Calculations on Al₂TaSc [Pmn2₁, no. 31] (biaxial ε∥ = +1%, (001) plane) with PBEsol yield a theoretical band gap of 0.00 eV.

With PBEsol0, we obtain for BiAl₂ScO₆ [R3, no. 146] a theoretical band gap of 4.72 eV.